formula  symmetry  theory  permittivity at 633 nm (ε1)  permittivity at 633 nm (ε2)
orthorhombic Au3Nb12Ta  Pmmm  r2SCAN meta-GGA  -8.6  31
La3NiGa5  P-62m  r2SCAN meta-GGA  1.8  30
trigonal AlAgLi  P3m1  r2SCAN meta-GGA  -0.63  19
hexagonal In3Pd2La  P6/mmm  r2SCAN meta-GGA  -7.6  12
orthorhombic Ga3AuMg2  Pmm2  r2SCAN meta-GGA  -4.6  29
rhombohedral ZnPtPdLa  R3m  r2SCAN meta-GGA  -6.1  14
Ti3Rh5  Pbam  r2SCAN meta-GGA  11  30
Dy3Se4  I-43d  r2SCAN meta-GGA  5.3  3.8